r2SCAN+rVV10 run on OH/H-terminated Si₀.₅Ge₀.₅(100) (Si-OH and Ge-H on every dimer, alternating from side to side along the row), reaction O-[C3H9Si]* + MoCl5 → O-MoCl4* + [C3H9Si]Cl at a full inhibitor layer of (dimethylamino)trimethylsilane (bound by SiMe3(NMe2) + H* → SiC3H9* + C2H7N; 3.3 per nm²), supercell area of 1.22 nm² (remark: not checked against measurements; a higher saddle may lie on the way; an electron may have moved between the precursor and the surface; from a constrained structure, not a true saddle; one random arrangement of the alloy) finished: transition-state energy (relative to the separated reactants) = 3.06 eV, activation barrier (from the adsorbed state) = 3.81 eV